DFT results

[HSE06 with spin-orbit coupling where it matters, at 300 K] ZnInNS (Pmn21, no. 31): density of states effective mass for electrons m_de with the HSE06 hybrid functional = 0.14 m_0